crystal & space group & system & functional & remark & result \\
\hline
KHg & P$\bar{1}$ & +3% equibiaxial strain in (001) & r2SCAN & - & density of electronic states g(E) within roughly 0.2 eV on either side of the Fermi level 0.470 states/eV per atom \\
CdSn$_{2}$CuO$_{4}$ & P4mm & pressure: 2 GPa & rev-vdW-DF2 & - & dilatation ΔV/V -5.496 % \\
ordered Ge$_{1.5}$Si$_{1.5}$N$_{4}$ & P$\bar{6}$ & -3% uniaxial strain parallel to [11$\bar{2}$0] & HSE06@PBE & - & calculated energy gap 4.8 eV \\
AsSb$_{3}$SeTe$_{5}$ & Cm & - & PBE+D3(BJ) & - & mean As-site bond distance (CN = 5) 2.901 Å \\
BaZrIn3Sn3 & P4mm & - & LDA & - & density of electronic states g(E) within roughly 0.2 eV on either side of the Fermi level 0.614 states/eV per atom \\
La$_{2}$TiScO$_{6}$ & P4/mmm & - & PBE & - & theoretical density 5.978 g/cc; average nearest-neighbor distance 2.150 Å; a-axis length 5.676 Å; lattice parameter c 4.023 Å; mean Sc-site bond distance (CN = 6) 2.041 Å \\
ordered PbHgS$_{1.5}$Se$_{0.5}$ & P3m1 & - & PBEsol & doubtful: the gap is so narrow that the bands may be inverted & effective mass of electrons 0.11 m0 \\
PbGe2Se3 & P-3m1 & - & PET-MAD-S 1.6 (machine-learned potential) & - & E$_{f}$ -0.3 eV/atom \\
ordered K$_{0.5}$Li$_{0.5}$NbO$_{3}$ & R3 & -3% equibiaxial strain in (0001) & PBE & doubtful & effective mass of electrons 2.51 m0 \\
ordered V$_{3}$Si$_{0.5}$Ge$_{0.5}$ & P$\bar{6}$m2 & - & PBEsol & - & theoretical density 6.471 g/cc; average nearest-neighbor distance 2.547 Å; a-axis length 5.264 Å; lattice parameter c 4.345 Å; mean Si-site bond distance (CN = 12) 2.633 Å \\
Cd$_{7}$SSe$_{6}$ & Imm2 & - & PBE+D3(BJ) & - & V/N 28 A^3/atom \\
Zn5S3Se2 & R3m & +3% shear strain between [0001] and [1-100] & Stillinger-Weber (force field) & - & energy relative to the unstrained structure 1.913 meV per atom; shear stress τ 0.982 GPa \\
hexagonal boron nitride & - & +1.5% equibiaxial strain in (0001) & r2SCAN+rVV10 & - & energy relative to the unstrained structure 13.00 meV per atom; half-trace of the in-plane stress tensor (compression negative) 15.75 GPa \\
GST225 & P1 & P1 atomic arrangement with 56% mixed pairs & PBE & - & V/N 32 A^3/atom \\
GeSi$_{2}$ & Imma & - & GFN1-xTB (tight binding) & - & compression modulus 81 GPa \\
ordered CdTe$_{0.5}$Se$_{0.5}$ & Cm & +3% uniaxial strain parallel to [010] & vdW-DF-cx & - & V/N 31 A^3/atom \\